orthorhombic Pd8AuSn2 (001) [Immm], 12.0 Å film
functional: r2SCAN
surface energy per unit area: 1.49 J m-2

SrI2 [Pbca], (010) surface, 7.6 Å film
functional: PET-OMat-S+D3(BJ) (machine-learned potential)
surface energy per unit area: 0.23 J m-2

SrCaTe4 [P4/nbm], (100) surface, 13.7 Å film
functional: LDA
remark: doubtful: it includes the strain energy of another functional's geometry
surface energy per unit area: 0.59 J m-2

hexagonal Sc2InN (10-10) [P6_3/mmc], 5.6 Å film
functional: LDA
remark: doubtful: it includes the strain energy of another functional's geometry
surface energy per unit area: 1.92 J m-2

tetragonal LaPtRhGe2 (100) [P4/nmm], 8.5 Å film
functional: r2SCAN+SOC
surface energy per unit area: 1.33 J m-2

triclinic TaW (100) [P-1], 10.5 Å film
functional: r2SCAN+rVV10
surface energy per unit area: 3.73 J m-2

monoclinic Rh3Cu7 (110) [C2/m], 10.5 Å film
functional: WC
remark: doubtful: it includes the strain energy of another functional's geometry
surface energy per unit area: 2.40 J m-2

orthorhombic ordered In0.8Al0.2P0.2Sb0.8 (100) [Imm2], 8.9 Å film
functional: HSE06
surface energy per unit area: 0.41 J m-2

cubic Zr2Ir6B (111) [Fm-3m], 4.6 Å film
functional: MACE-MPA-0 (machine-learned potential)
surface energy per unit area: 2.21 J m-2

Na4GaI5 [C2/m], (100) surface, 13.1 Å film
functional: PET-OMat-S (machine-learned potential)
surface energy per unit area: 0.23 J m-2

monoclinic Sc3Ag2Ga4 (001) [C2/m], 7.3 Å film
functional: PET-OMAD-S (machine-learned potential)
surface energy per unit area: 1.17 J m-2

MoMn2Ga [Fm-3m], (110) surface, 6.2 Å film
functional: r2SCAN
remark: doubtful
surface energy per unit area: 1.72 J m-2

hexagonal BaAgBi (11-20) [P-6m2], 9.7 Å film
functional: HSE06
remark: doubtful: it includes the strain energy of another functional's geometry
surface energy per unit area: 0.60 J m-2

tetragonal TaAl6 (001) [I4/mmm], 14.3 Å film
functional: EAM (force field)
surface energy per unit area: 0.91 J m-2

TaMoN [R3m], (11-20) surface, 7.4 Å film
functional: rev-vdW-DF2
remark: doubtful: it includes the strain energy of another functional's geometry
surface energy per unit area: 3.01 J m-2

Sc2SnN [R-3m], (11-20) surface, 8.2 Å film
functional: SevenNet-l3i5 (machine-learned potential)
surface energy per unit area: 0.98 J m-2

eta-AuSn4 (010) [Ccce], 5.9 Å film
functional: vdW-DF-C09
remark: doubtful: it includes the strain energy of another functional's geometry
surface energy per unit area: 0.65 J m-2

tetragonal CaMgZn2Al (100) [I-4m2], 12.6 Å film
functional: r2SCAN
surface energy per unit area: 1.02 J m-2

Ba3IrO6 [C2/m], (010) surface, 6.0 Å film
functional: r2SCAN
remark: not the ground state
surface energy per unit area: 0.65 J m-2

trirutile ZnTa2O6 (100), 7.1 Å film
functional: r2SCAN
surface energy per unit area: 1.14 J m-2

orthorhombic WNi2 (110) [Immm], 10.6 Å film
functional: HSE06
remark: doubtful: it includes the strain energy of another functional's geometry
surface energy per unit area: 2.70 J m-2

Sr2Ga2Al [C2/m], (010) surface, 6.9 Å film
functional: MACE-MPA-0 (machine-learned potential)
surface energy per unit area: 0.67 J m-2

mcbirneyite (Cu3V2O8), (001) surface plane, 6.1 Å film
functional: r2SCAN
surface energy per unit area: 0.58 J m-2

Cd2ZnSeTe2 [Cmc21], (010) surface, 3.8 Å film
functional: PET-MAD-S 1.6+D3(BJ) (machine-learned potential)
surface energy per unit area: 0.35 J m-2

NbCo2B2 [Cmc21], (010) surface, 19.0 Å film
functional: SevenNet-l3i5 (machine-learned potential)
surface energy per unit area: 2.75 J m-2

ZrPdAg [I4mm], (100) surface, 8.7 Å film
functional: r2SCAN+SOC
remark: doubtful: it includes the strain energy of another functional's geometry
surface energy per unit area: 2.04 J m-2

Zr4FeCu3 [P4/mmm], (110) surface, 11.3 Å film
functional: EAM (force field)
surface energy per unit area: 2.12 J m-2

orthorhombic Mg2YAu (010) [Cmcm], 15.2 Å film
functional: BEEF-vdW
remark: doubtful: it includes the strain energy of another functional's geometry
surface energy per unit area: 1.03 J m-2

tetragonal Ti5Rh4Pt (101) [P4/mmm], 8.6 Å film
functional: r2SCAN+SOC
remark: doubtful: it includes the strain energy of another functional's geometry
surface energy per unit area: 2.29 J m-2

orthorhombic Li2ZrO3 (010) [Cmmm], 19.0 Å film
functional: r2SCAN
surface energy per unit area: 0.66 J m-2

tetragonal K2CdGeO4 (100) [I-4], 14.7 Å film
functional: vdW-DF2
remark: doubtful: it includes the strain energy of another functional's geometry
surface energy per unit area: 0.59 J m-2

monoclinic B5P2AsSb2 (100) [C2], 15.3 Å film
functional: PBEsol
surface energy per unit area: 1.87 J m-2